Nb6Zn7 [R-3m]
functional: DFT (r2SCAN)
magnetic moment: 0.0 μB per atom

ScInS3 [Fddd]
functional: r2SCAN+rVV10
magnetic moment: 0.0 μB per atom

Ra4Hf3TiO12 [P4/mmm]
functional: hybrid DFT (HSE06)
magnetic moment: 0.0 μB per atom

Y3Si2 [P4/mbm]
functional: DFT (r2SCAN)
remark: the magnetic order is undecided
magnetic moment: 0.1 μB per atom

BiScO4 [I41md]
functional: DFT (r2SCAN)
magnetic moment: 0.0 μB per atom

AgBe2AlTe4 [I-42m]
functional: HSE06+D3
magnetic moment: 0.0 μB per atom

NiAuSn2 [P-3m1]
functional: DFT (r2SCAN)
magnetic moment: 0.0 μB per atom

TlPdF6 [C2/c]
functional: r2SCAN+rVV10
magnetic moment: 0.0 μB per atom

La3Ni3Zn [Cmcm]
functional: DFT (r2SCAN)
magnetic moment: 0.0 μB per atom

Ba8In8O19 [Cm]
functional: hybrid DFT (HSE06)
magnetic moment: 0.0 μB per atom

Zr3TiN4 [P-3m1]
functional: DFT (r2SCAN)
magnetic moment: 0.0 μB per atom

Fe2Co3Si [P-3m1]
functional: DFT (r2SCAN)
magnetic moment: 1.8 μB per atom

Ba3SrZn2W2O12 [R3m]
functional: hybrid DFT (HSE06)
magnetic moment: 0.0 μB per atom

Sb5Se8 [F-43m]
functional: r2SCAN+rVV10
magnetic moment: 0.0 μB per atom

La3Lu2Ga3O12 [Ia-3d]
functional: DFT (r2SCAN)
magnetic moment: 0.0 μB per atom

CuIn2Se4 [Fd-3m]
functional: r2SCAN+rVV10
magnetic moment: 0.0 μB per atom

K2ThMo3O12 [C2/c]
functional: DFT (r2SCAN)
magnetic moment: 0.0 μB per atom

Ca2Pd3Al [R-3m]
functional: DFT (r2SCAN)
magnetic moment: 0.0 μB per atom

AuSn5As4 [I4/mmm]
functional: r2SCAN+rVV10
magnetic moment: 0.0 μB per atom

La5Pd5Cu2 [C2/m]
functional: DFT (r2SCAN)
magnetic moment: 0.0 μB per atom

AgBi3 [Imm2]
functional: r2SCAN+rVV10
magnetic moment: 0.0 μB per atom

Cu2HgGeTe4 [I-4]
functional: DFT (r2SCAN)
magnetic moment: 0.0 μB per atom

Zr4SiC2 [P63/mmc]
functional: DFT (r2SCAN)
magnetic moment: 0.0 μB per atom

Sr2Ag3 [Cmcm]
functional: DFT (r2SCAN)
magnetic moment: 0.0 μB per atom